According to DFT-HSE06, Y2MnPt4As3 (space group P-4m2, No. 115) (remark: doubtful: it includes the strain energy of another functional's geometry) has an energy of formation of -1.00 eV/atom. At the DFT-r2SCAN level, Sr3Ca3Zn2 (space group Pmmm) shows an energy of formation of -0.09 eV/atom.